When tetragonal BaPt₂Al₂ in P4/nmm is calculated with DFT (r2SCAN), the mass per unit volume is 9.18 g/cc, the energy above the lowest-energy combination of other phases is 63 meV/atom, the atomisation energy per atom is 5.08 eV per atom and the density of states at the Fermi energy is 0.51 per eV per atom. When monoclinic MoO₃·H₂O in P2₁ is calculated with r²SCAN+rVV10, the mass per unit volume is 3.86 g/cc and the atomisation energy per atom is 4.81 eV per atom. Measurements on H2MoO4 (phase not stated) find a density of 3.112 g/cm³. When La4Pt2Au in I-42d is calculated with DFT (PBEsol), the mass per unit volume is 10.13 g/cc and the density of states at the Fermi energy is 1.21 per eV per atom. When HgWO4 in C2/c is calculated with DFT (r2SCAN), the mass per unit volume is 9.08 g/cc, the energy above the lowest-energy combination of other phases is -29 meV/atom and the atomisation energy per atom is 5.00 eV per atom. Measurements on HgWO4 (C2/c) find a density of 9.212 g/cm³ (monoclinic). When hexagonal KHgSb in P6₃/mmc is calculated with r²SCAN+rVV10, the mass per unit volume is 5.99 g/cc, the energy above the lowest-energy combination of other phases is -53 meV/atom, the atomisation energy per atom is 1.93 eV per atom and the density of states at the Fermi energy is 0.03 per eV per atom. When trigonal LiGeSbTe₃ in P3m1 is calculated with r²SCAN+rVV10, the mass per unit volume is 5.85 g/cc, the energy above the lowest-energy combination of other phases is 34 meV/atom and the atomisation energy per atom is 3.00 eV per atom. We ran DFT (r2SCAN) on tetragonal Li₂CdGeO₄ in I4̄2m and found that its mass per unit volume is 4.79 g/cc, its energy above the lowest-energy combination of other phases is 12 meV/atom and its atomisation energy per atom is 4.36 eV per atom. When monoclinic Ba₃Ge₂SiO₉ in C2/c is calculated with r²SCAN+rVV10, the mass per unit volume is 4.57 g/cc and the atomisation energy per atom is 5.80 eV per atom.